Calculations on Ag3InGa3 in P63/mmc with SG4 (remark: doubtful: it includes the strain energy of another functional's geometry) yield an energy of formation of 0.05 eV per atom.
Calculations on 1T-zirconium diselenide with rev-vdW-DF2 yield a volume of 25.2 Å³ per atom.